## freestanding Hf0.5Zr0.5O2 membrane with (010) faces and 6 cation layers, derived from the polar oIII polymorph (Pca2_1), polarization along the c axis, alternating Hf/Zr layers, coverage of 1 H2O per 27 Å² on each surface
r2SCAN+rVV10 results
remark: not checked against measurements
mean bond length in cation plane 1 from each surface, averaged over both sides: 2.107 Å
mean bond length in cation plane 2 from each surface, averaged over both sides: 2.139 Å
mean bond length in cation plane 3 from each surface, averaged over both sides: 2.143 Å

## substrate-free ZrO2 film 5 cation layers thick, cut parallel to the (111) plane of the monoclinic P21/c crystal, lattice relaxed parallel to the surface, original as-cut areas, both faces bare
r2SCAN+rVV10 results
remark: not checked against measurements
mean bond length in cation plane 1 from each surface, averaged over both sides: 2.108 Å
mean bond length in cation plane 2 from each surface, averaged over both sides: 2.129 Å
mean bond length in cation plane 3 from each surface, averaged over both sides: 2.130 Å

## isolated slab with 5 metal-atom layers built from bulk P42/nmc HfO2 in the (101) orientation, bare surfaces, 1 × 2 lateral supercell, indices for lattice parameters 3.6, 3.6 and 5.2 Å
r2SCAN+rVV10 results
remark: not checked against measurements; it may have no barrier to the lower form; only metastable
mean bond length in cation plane 1 from each surface, averaged over both sides: 2.126 Å
mean bond length in cation plane 2 from each surface, averaged over both sides: 2.141 Å
mean bond length in cation plane 3 from each surface, averaged over both sides: 2.144 Å